Calculated properties

diffusion Monte Carlo on cohesion (with LDA's fixed nodes) run on NaSrAsS₄ (Ama2, #40) finished: E_coh (DMC) = 3.66 eV atom⁻¹